Simulation summary

GeS2Se4Sn2 (P3m1)
functional: r²SCAN+rVV10
average volume per atom: 24.1 Å^3/atom